## Mo(NMe2)4 adsorbed on bare W(110), coverage 0.88 per nm², intact
r2SCAN+rVV10 results
remark: partly dissociated, with a bond stretched by over 18%; at best metastable, as a reacted form is lower in r2SCAN+rVV10
shortest bond from adsorbate Mo to surface W: 2.62 Å
shortest bond from adsorbate N to surface W: 2.16 Å
largest change in Mo-N bond length on adsorption: 0.427 Å
largest change in C-N bond length on adsorption: 0.028 Å
largest change in C-H bond length on adsorption: 0.021 Å